Calculated properties

The initial uptake of (cyclopentadienyl)tris(dimethylamido)hafnium after the inhibitor thiophene (100 Pa; a full layer wherever it stays) on bare Ru(0001) versus amorphous HfO2 with 6.7 OH per nm² (precursor at 10 Pa) was studied in transition-state theory on rev-vdW-DF2//r2SCAN+rVV10 (no better than guessing on published processes) (remark: this method missed its lab check on sticking probabilities; first steps on ideal surfaces, not a film's selectivity; one patch of a glass that a learned potential made; this approach missed its lab check on selectivity; uptake on Ru(0001) is rough), where its log10[uptake rate on Ru(0001) / uptake rate on HfO2] at 150 °C equals -8.7, its log10[uptake rate on Ru(0001) / uptake rate on HfO2] at 250 °C equals -9.1 and its log10[uptake rate on Ru(0001) / uptake rate on HfO2] at 350 °C equals -9.1.